[r2SCAN] RhLi₂Cs₂O₄ (Immm): electron effective mass m_e* along the c direction = 12 mₑ, electron effective mass along the a axis = 14 mₑ, electron effective mass along b = 42 mₑ
[HSE06] PaSc₃Cs₃Se₈ (R3̄m): theoretical VBM–CBM gap = 1.64 eV
[r2SCAN] CaRh6Sn3Si (P-6m2): ħω_p = 3.03 eV, √⟨v_F²⟩ = 3.17 ×10⁵ m/s, ρ·λ = 20.6 ×10⁻¹⁶ Ω m², minimum plasma frequency = 2.95 eV, largest intraband plasma frequency = 3.07 eV, product of bulk resistivity and mean free path (ρ_0λ) along the optimal axis = 18.8 ×10⁻¹⁶ Ω m²
[r2SCAN] Ag₃PdCa₂ (Cm): optical reflectivity R at 450 nm = 52 %, optical reflectivity R at 550 nm = 64 %, optical reflectivity R at 633 nm = 67 %, optical reflectivity R at 650 nm = 66 %
[r²SCAN+rVV10] CH₄O₂N₂ (P2₁2₁2₁): theoretical direct band gap = 5.99 eV
[r2SCAN] Ti₂RbOSe₂ (P4/mmm): cell volume per atom = 21.4 Å³/atom
[HSE06] Mn₄HgCl₈ (C2/m): theoretical VBM–CBM gap = 2.83 eV
[r2SCAN] LaRhAs2 (Cmcm): heat of formation = -1.13 eV atom⁻¹